DFT results

monoclinic GeNb4Si3W2 (Cm) | PET-MAD-S 1.6 (machine-learned potential) | transverse wave speed cT in a polycrystalline solid: 3.356 km s⁻¹ | θD from elastic constants: 446.4 K
orthorhombic HgS2V (Pmc21), spin-polarized, FM | v2-sregTM | D(E) averaged from about 0.4 eV below to about 0.4 eV above EF: 0.394 states/eV per atom | spin polarization ratio near the Fermi energy: -46.37 % | maximum local spin moment: 0.675 μ_B
orthorhombic AuNi4RuSi6 (Pmm2) | r2SCAN | mass density: 7.786 g cm⁻³ | mean nearest-neighbour (NN) spacing: 2.334 Å | lattice constant a: 3.013 Å | unit-cell parameter b: 3.385 Å | c: 14.66 Å | mean distance d_avg of the 12 nearest atoms from the Au site: 2.740 Å
trigonal AcCuO6Te (P312) | HSE06 | net magnetization: 0.22 μB/atom
orthorhombic GeHf2O8Si (Cmmm) | MACE-MPA-0 (machine-learned potential) | B0: 212 GPa
triclinic C18H10O4 (P-1) | r²SCAN+D3(BJ)-ATM (remark: doubtful) | hole effective mass (harmonic mean over directions): 0.935 m_0
rhombohedral CoMn3Sn2V2 (R3m) | WC | calculated bandgap: 0.00 eV
α-Bi2O5Se, +5.4% [001]/[100] shear strain | HSE06+D3(BJ) | electron effective mass m*: 0.66 m_0
tetragonal CrNRu2Zn (P4/mmm) | PBEsol (remark: without LO-TO splitting) | highest optical phonon frequency at Γ: 536 cm-1
orthorhombic CGe2Si2 (Imm2), -2.4% equibiaxial strain in (100) | TM | D(E) averaged from about 0.2 eV below to about 0.2 eV above EF: 0.069 states/eV per atom
rhombohedral Al4Rh2Ru (R3m), biaxially strained by +2% in the (0001) plane, cell otherwise fixed | r2SCAN | calculated bandgap: 0.00 eV
monoclinic AgSr2Tl (P21/m), cell parameters taken from Sr2AgAl | WC | D(E) averaged from about 0.2 eV below to about 0.2 eV above EF: 0.726 states/eV per atom
monoclinic Ga4In2S5Se (Cm), +3.6% [010]/[100] shear strain | PBEsol+D3(BJ) | electron effective mass m*: 0.17 m_0
CaZnAs (C2/m) | PBEsol (remark: without LO-TO splitting) | highest optical phonon frequency at Γ: 228 cm-1
monoclinic C8Cr3Hf2Ta3 (P2/m), uniaxial [001] strain of +1.5% | HSE06 | D(E) averaged from about 0.4 eV below to about 0.4 eV above EF: 0.178 states/eV per atom | spin polarization ratio near the Fermi energy: 30.07 % | maximum local spin moment: 2.450 μ_B
Rb2HgF6 (Fm-3m) | PET-MAD-S 1.6 (machine-learned potential) | longitudinal sound velocity vl (polycrystalline): 2.441 km s⁻¹ | transverse wave speed cT in a polycrystalline solid: 1.381 km s⁻¹ | θD from elastic constants: 174.2 K
tetragonal Ir2Si2U (I4/mmm) | MACE-MPA-0 (machine-learned potential) | shear modulus (VRH average): 94.46 GPa | Young's modulus (Voigt–Reuss–Hill average): 242.2 GPa | νH: 0.282 | longitudinal sound velocity vl (polycrystalline): 4.772 km s⁻¹ | transverse wave speed cT in a polycrystalline solid: 2.629 km s⁻¹ | θD from elastic constants: 342.7 K
orthorhombic Ca2Cd3LaPdPt2 (Amm2) | HSE06 | calculated bandgap: 0.00 eV
IrAl2 (Fm-3m), +2% uniaxial strain along [111] | SCAN | volume: 16.5 Å^3/atom
cubic CrNi3S4 (P-43m) | PBEsol | net magnetization: 0.07 μB/atom
L12-ordered Fe3Pt, uniaxial [110] strain of +4.5% | v2-sregTM (remark: doubtful: the cells may differ in a second way, such as a distortion that only some of them made, so their differences needn't come from the stated change) | D(E) averaged from about 0.2 eV below to about 0.2 eV above EF: 0.757 states/eV per atom
rhombohedral SSbSc2 (R-3m) | PBEsol | E_form: -1.45 eV/atom
rhombohedral AgBaZn2 (R-3m) | LDA+SOC | calculated bandgap: 0.00 eV
monoclinic FeOSn2Ti5 (Cm) | r2SCAN | volume: 15.7 Å^3/atom